Computed values

* PbTiO3 (100) [P4mm] with a HgCdTe2 (100) [P-4m2] [zincblende (110)] overlayer: r2SCAN+rVV10 W_sep 0.412 J/m2, closest atomic contact across the interface 2.23 Å, dipole-induced potential shift at the interface 0.393 eV
* Pm-3m YPd3(100) on P4/mbm Nb3B2(100), fit 3: r2SCAN+rVV10 W_sep 4.39 J/m2, closest atomic contact across the interface 2.11 Å, work function difference (YPd3 minus Nb3B2) 1.28 eV
* SrSiO3 (11-1) [C2/c] with a ZrO2 (001) [P42/nmc] overlayer: r2SCAN+rVV10 W_sep 0.897 J/m2, closest atomic contact across the interface 2.19 Å, dipole-induced potential shift at the interface 1.09 eV
* P21/c La2Si2O7(011) on P63/mmc MoS2(0001): r2SCAN+rVV10 W_sep 0.345 J/m2, closest atomic contact across the interface 3.13 Å, dipole-induced potential shift at the interface -0.580 eV